DFT results

With SevenNet-l3i5 (machine-learned potential), we obtain for Ba3LaSr4Zn2 (Amm2) a transverse speed of sound in a polycrystal of 1.480 km/s and an elastic Debye temperature of 136.2 K. Calculations on TiWRu3Co2Ni (I212121) with PET-OMat-S (machine-learned potential) yield a transverse speed of sound in a polycrystal of 3.077 km/s and an elastic Debye temperature of 434.9 K. With SevenNet-l3i5 (machine-learned potential), we obtain for Sr2Ca2Mg2P2BiSb (Cm) a transverse speed of sound in a polycrystal of 2.218 km/s and an elastic Debye temperature of 239.5 K. Calculations on ordered Ba2Hf0.5Zr0.5O4 (Cmmm) with SevenNet-l3i5 (machine-learned potential) yield a transverse speed of sound in a polycrystal of 3.024 km/s and an elastic Debye temperature of 387.0 K. With MACE-MPA-0 (machine-learned potential), we obtain for La4Cd2Zn2Sb3PO4 (Fmm2) a transverse speed of sound in a polycrystal of 2.081 km/s and an elastic Debye temperature of 249.1 K. With PBEsol, we obtain for Sc2ZrO (Cmmm) a transverse speed of sound in a polycrystal of 3.255 km/s and an elastic Debye temperature of 420.2 K. Calculations on BeZnSnGeP4 (I-4) with PBEsol yield a transverse speed of sound in a polycrystal of 3.489 km/s and an elastic Debye temperature of 426.3 K. Calculations on Sr2LaYO8 (Cm) with SevenNet-l3i5 (machine-learned potential) yield a transverse speed of sound in a polycrystal of 2.356 km/s and an elastic Debye temperature of 311.5 K. With PET-OMat-S (machine-learned potential), we obtain for Zn2MgCdS3Se (Pm) a transverse speed of sound in a polycrystal of 2.438 km/s and an elastic Debye temperature of 285.1 K. With PET-MAD-S 1.6 (machine-learned potential), we obtain for ordered Ba0.5Sr0.5InP (Imma) a transverse speed of sound in a polycrystal of 1.998 km/s and an elastic Debye temperature of 210.2 K. Calculations on SrAs2Se3S (P1) with MACE-MPA-0 (machine-learned potential) yield a transverse speed of sound in a polycrystal of 1.435 km/s and an elastic Debye temperature of 154.0 K. Calculations on Hf4IrRh3As4 (P-43m) with r²SCAN yield a transverse speed of sound in a polycrystal of 2.361 km/s and an elastic Debye temperature of 298.4 K. Calculations on Y4NiRu3Ga (Cm) with MACE-MPA-0 (machine-learned potential) yield a transverse speed of sound in a polycrystal of 2.290 km/s and an elastic Debye temperature of 278.0 K. Calculations on GaVO4 (Cmcm) with PBEsol yield a transverse speed of sound in a polycrystal of 3.634 km/s and an elastic Debye temperature of 532.9 K. With PET-OMat-S (machine-learned potential), we obtain for Hf3ZrW4Ag4 (I4mm) a transverse speed of sound in a polycrystal of 2.092 km/s and an elastic Debye temperature of 265.4 K. Calculations on Ga3SiCP3 (Pm) with r²SCAN yield a transverse speed of sound in a polycrystal of 4.227 km/s and an elastic Debye temperature of 538.7 K. Calculations on ordered Ba0.25Sr0.75Po (Pm-3m) with r²SCAN yield a transverse speed of sound in a polycrystal of 1.746 km/s and an elastic Debye temperature of 165.8 K. Calculations on InGaSbBi (I212121) with MACE-MPA-0 (machine-learned potential) yield a transverse speed of sound in a polycrystal of 1.632 km/s and an elastic Debye temperature of 167.4 K. Calculations on K4CuAgSb2 (C2/m) with r²SCAN yield a transverse speed of sound in a polycrystal of 1.615 km/s and an elastic Debye temperature of 166.7 K. With MACE-MPA-0 (machine-learned potential), we obtain for LaY3AgAu (I4/mmm) a transverse speed of sound in a polycrystal of 1.869 km/s and an elastic Debye temperature of 205.2 K. Calculations on Sc6O3N2 (C2/m) with SevenNet-l3i5 (machine-learned potential) yield a transverse speed of sound in a polycrystal of 4.350 km/s and an elastic Debye temperature of 622.9 K. With PET-OMat-S (machine-learned potential), we obtain for MgZrSc5Sn (Amm2) a transverse speed of sound in a polycrystal of 2.961 km/s and an elastic Debye temperature of 343.4 K. Calculations on Pd10Au2In3Bi (Pmmm) with PET-OMAD-S (machine-learned potential) yield a transverse speed of sound in a polycrystal of 2.065 km/s and an elastic Debye temperature of 272.9 K. With SevenNet-0 (machine-learned potential), we obtain for InGaNb2O8 (P2) a transverse speed of sound in a polycrystal of 3.040 km/s and an elastic Debye temperature of 446.4 K.